Calculated properties

Within DFT (r2SCAN), La3Fe2Ti2O12 (R3) is found to have a calculated density of 5.63 g cm⁻³, a decomposition energy ΔEd (compound minus competing phases) of 100 meV/atom and a cohesion energy of 6.36 eV atom⁻¹.
Mn3Tl2Se4 (No. 72) was studied in DFT (r2SCAN), where its calculated density equals 6.10 g cm⁻³, its decomposition energy ΔEd (compound minus competing phases) equals 50 meV/atom and its cohesion energy equals 3.41 eV atom⁻¹.
Si (P41212) was studied in DFT (r2SCAN), where its calculated density equals 2.26 g cm⁻³, its decomposition energy ΔEd (compound minus competing phases) equals 51 meV/atom and its cohesion energy equals 4.62 eV atom⁻¹. When Si (Fd-3m) is measured, the cohesive energy is 109 kcal/mol (298 K). When Si (α) is measured, the density is 2.33 g/cm³ (298 K).
Be2Co3Si (No. 164) was studied in DFT (PBEsol), where its calculated density equals 6.82 g cm⁻³ and its D(EF) equals 0.26 per eV per atom.
Within r2SCAN+rVV10, AlHSe (No. 11) is found to have a calculated density of 3.41 g cm⁻³ and a cohesion energy of 3.51 eV atom⁻¹.
Within r2SCAN+rVV10, PbMnRh2 (No. 225) is found to have a calculated density of 12.25 g cm⁻³, a decomposition energy ΔEd (compound minus competing phases) of -17 meV/atom, a cohesion energy of 4.85 eV atom⁻¹ and a D(EF) of 0.31 per eV per atom.
orthorhombic perovskite InLaO3 was studied in DFT (r2SCAN), where its calculated density equals 7.12 g cm⁻³, its decomposition energy ΔEd (compound minus competing phases) equals -31 meV/atom and its cohesion energy equals 5.77 eV atom⁻¹.
Hg2Hf (No. 139) was studied in DFT (r2SCAN), where its calculated density equals 15.29 g cm⁻³, its decomposition energy ΔEd (compound minus competing phases) equals 60 meV/atom, its cohesion energy equals 2.45 eV atom⁻¹ and its D(EF) equals 0.50 per eV per atom.
Ru5VHoGe2 (No. 123) was studied in DFT (PBE), where its calculated density equals 10.12 g cm⁻³, its decomposition energy ΔEd (compound minus competing phases) equals 77 meV/atom and its D(EF) equals 0.96 per eV per atom.
Fe3TiSc2Si3 (No. 46) was studied in DFT (PBE), where its calculated density equals 5.11 g cm⁻³, its decomposition energy ΔEd (compound minus competing phases) equals 69 meV/atom, its cohesion energy equals 5.33 eV atom⁻¹ and its D(EF) equals 0.50 per eV per atom.
SrFeH8 (P4/nmm) was studied in DFT (r2SCAN), where its calculated density equals 3.12 g cm⁻³, its decomposition energy ΔEd (compound minus competing phases) equals 48 meV/atom and its cohesion energy equals 2.73 eV atom⁻¹.
Within r2SCAN+rVV10, FeLa2O2Cl4 (No. 115) is found to have a calculated density of 4.53 g cm⁻³, a decomposition energy ΔEd (compound minus competing phases) of 73 meV/atom and a cohesion energy of 5.43 eV atom⁻¹.
LaK3Sb2 (No. 72) was studied in r2SCAN+rVV10, where its calculated density equals 3.15 g cm⁻³, its decomposition energy ΔEd (compound minus competing phases) equals 69 meV/atom and its cohesion energy equals 2.90 eV atom⁻¹.
Within r2SCAN+U, AuFe2F3 (No. 44) is found to have a calculated density of 7.02 g cm⁻³ and a decomposition energy ΔEd (compound minus competing phases) of 256 meV/atom.
GaLu3N (No. 221) was studied in DFT (r2SCAN), where its calculated density equals 10.53 g cm⁻³, its decomposition energy ΔEd (compound minus competing phases) equals 16 meV/atom, its cohesion energy equals 5.24 eV atom⁻¹ and its D(EF) equals 0.35 per eV per atom.
CoNi2Li3O6 (No. 12) was studied in r2SCAN+U, where its calculated density equals 4.83 g cm⁻³, its decomposition energy ΔEd (compound minus competing phases) equals 39 meV/atom and its D(EF) equals 0.22 per eV per atom.
Within r2SCAN+U, Fe2O3 (P-1) is found to have a calculated density of 4.85 g cm⁻³ and a decomposition energy ΔEd (compound minus competing phases) of 63 meV/atom. Measurements on Fe2O3 (R-3c) find a density of 5.25 g/cm³ (288 to 293 K).
Within DFT (r2SCAN), AlBe2F7 (No. 166) is found to have a calculated density of 2.15 g cm⁻³ and a cohesion energy of 5.37 eV atom⁻¹.
Mn7PbO12 (No. 204) was studied in DFT (r2SCAN), where its calculated density equals 6.38 g cm⁻³, its decomposition energy ΔEd (compound minus competing phases) equals 10 meV/atom, its cohesion energy equals 4.96 eV atom⁻¹ and its D(EF) equals 0.13 per eV per atom.
MnThLiSi2 (No. 131) was studied in DFT (r2SCAN), where its calculated density equals 6.48 g cm⁻³, its decomposition energy ΔEd (compound minus competing phases) equals -5 meV/atom, its cohesion energy equals 4.59 eV atom⁻¹ and its D(EF) equals 0.28 per eV per atom.
CrNa3O3N (No. 31) was studied in DFT (PBE), where its calculated density equals 2.47 g cm⁻³, its decomposition energy ΔEd (compound minus competing phases) equals -29 meV/atom and its cohesion energy equals 4.26 eV atom⁻¹.
Within DFT (r2SCAN), Mg3Fe3O8 (R-3m) is found to have a calculated density of 4.25 g cm⁻³, a decomposition energy ΔEd (compound minus competing phases) of 29 meV/atom, a cohesion energy of 5.16 eV atom⁻¹ and a D(EF) of 0.19 per eV per atom.
Within DFT (r2SCAN), BaSeS (No. 9) is found to have a calculated density of 4.32 g cm⁻³, a decomposition energy ΔEd (compound minus competing phases) of 18 meV/atom and a cohesion energy of 4.14 eV atom⁻¹.
LaTeF (No. 62) was studied in DFT (r2SCAN), where its calculated density equals 6.13 g cm⁻³, its decomposition energy ΔEd (compound minus competing phases) equals 27 meV/atom and its cohesion energy equals 5.40 eV atom⁻¹.